DFT results

GGA-PBEsol predicts that cleavage through a sheet of Bi on Co sites in the (0001) plane of Co (space group P63/mmc) (4.78 Bi per nm² or 1 per 4 primitive cells of the plane, neutral cell, cut between atomic planes 1.98 Å apart) (remark: this method missed its lab check) has a change in the relaxed work of separation per Bi atom (its segregation energy from the crystal to the new surface, negative if it embrittles) of -3.74 eV and a relative change in the relaxed work of separation (from the pure crystal's) of -56.6 %.
r²SCAN+rVV10 on r²SCAN geometries predicts that (111) cleavage through a layer of substitutional Bi on Cu sites in Cu (copper) (space group Fm-3m, No. 225) (9.04 Bi atoms/nm² (1 per 2 primitive surface cells), charge-neutral supercell, cleaved between atomic layers 2.06 Å apart) (remark: the same calculation in r2SCAN missed its lab check; the guests by themselves already part the crystal) has a change in the relaxed work of separation per Bi atom (its segregation energy from the crystal to the new surface, negative if it embrittles) of -1.60 eV and a relative change in the relaxed work of separation (from the pure crystal's) of -62.2 %.